formula & method & Ga-P distance to the leaving ligand in the reactant [Å] & total Wiberg-Mayer bond order to the leaving ligand & relaxed force constant of the bond that breaks [N/m] & Bader charge on the leaving ligand in the reactant [e] & electronic dissociation energy to unrelaxed fragments [kJ/mol] \\
\hline
gas-phase reaction GaEt3(PH3) → GaEt3 + PH3 & PBE0-D3(BJ) & 2.643 & 0.45 & 29 & 0.11 & 56 \\
the gas-phase reaction GaH3(PMe3) → GaH3 + PMe3 & PBE0-D3(BJ) & 2.427 & 0.69 & 85 & 0.21 & 142 \\